DFT results

compound, symmetry, case, theory, remark, result
reconstructed C54 TiSi2(001) slab with 11.5 O per nm² adsorbed, -, 1.57 nm² cell, r2SCAN+rVV10, "a rebuilt layer, which a real surface needn't reach; r2SCAN+rVV10's magnetism here may be an artefact", mean Bader charge before the modification (lifted surface Si bonded to 4 O of the added atoms) -0.53 e; mean Bader charge after the modification (lifted surface Si bonded to 4 O of the added atoms) 3.33 e
decomposition of surface-bound MoO2F2 to surface-bound MoOF2 and O on Mo(110) with 10.7 coadsorbed Si atoms per nm², -, 1.12 nm² cell, harmonic transition-state theory on RPBE//rev-vdW-DF2, "the barrier may be too high, as the path starts above the reactants' lowest state; may be too fast, as any rise to the separated fragments isn't counted", log10 of the reaction probability per collision from the gas (300 °C) -4.9
N2H4(a) → NH2NH(a) + H(a) on Ir(211) precovered with 1.6 hexafluoroacetylacetonato ligands/nm², -, "1.82 nm² cell, hfac: hexafluoroacetylacetonate", harmonic transition-state theory on RPBE//rev-vdW-DF2, any barrier to entering the layer is left out, "log10 of the reaction probability per collision from the gas (300 °C, if the layer doesn't block it) 0.0"
an intermediate of the gas-phase reaction Ru(C2H5)Cp(CO)2 + SiH3OH → Ru(OSiH3)Cp(CO)2 + C2H6, -, "singlet, in which the incoming O or N is bound to a CO's carbon; second reactant: a molecular model of a lone silanol, in its smallest model; surface modeled: silica", PW6B95-D3(BJ)//ωB97X-D3(BJ), not checked against measurements, enthalpy at 298 K relative to the separated reactants 57.6 kJ/mol
heavily doped AlSb (F-43m) with 3.12% substitution of Al by C ([C] = 5.4×10²⁰ cm⁻³), -, "periodic array of neutral dopants, at the undoped r2SCAN+rVV10 lattice, no spin-orbit coupling", LAK on r2SCAN geometries, not checked against measurements, energy of the conduction valley at L relative to the band edge (undoped host) 0.216 eV; change on doping in the energy of the conduction valley at L relative to the band edge 0.021 eV; energy of the conduction valley at Γ relative to the band edge (undoped host) 0.705 eV; change on doping in the energy of the conduction valley at Γ relative to the band edge -0.065 eV
amorphous In-Zn oxide (In:Zn = 2:1), -, "O atom (bonded to 3 In and 1 Zn; 3.27 Å from the defect) at interstitial H (charge -1; as H on metal; nearest metals Zn at 1.6 Å, Zn at 2.2 Å, Zn at 2.7 Å, In at 2.8 Å and Zn at 3.0 Å)", LAK on r2SCAN geometries, "such values missed their lab check; a learned potential made the glass; usually not the lowest form at this charge; includes a lasting rearrangement of the glass; the sign means little, as η is near 1", quadrupole coupling C_Q of ¹⁷O -1.82 MHz
4H-SiC, "P63mc, hexagonal", "complex of Cl incorporated on the C sublattice and N incorporated on the C sublattice, 4H polytype, charge -1, spin 1/2, on the hexagonal site of C and the hexagonal site of C, about C1 symmetry, nucleus: C with 4 Si at 1.88 to 1.89 Å, 4.42 Å from the atom with the most spin", PBEsol on HSE06 geometries, -, isotropic ¹³C hyperfine coupling a 24.6 MHz; axial ¹³C hyperfine coupling b (A∥ = a + 2b) 1.36 MHz; net spin on the atom (in its Voronoi cell) 0.016 electrons
w-AlN, -, "Os incorporated on the Al sublattice, charge +2, spin 1/2, about Cs symmetry, nucleus: Al with 4 N at 1.86 to 1.95 Å, 3.24 Å from the atom with the most spin, mean of 2 alike", HSE, the isotropic part lacks core polarization, isotropic ²⁷Al hyperfine coupling a 9.24 MHz; axial ²⁷Al hyperfine coupling b (A∥ = a + 2b) 1.31 MHz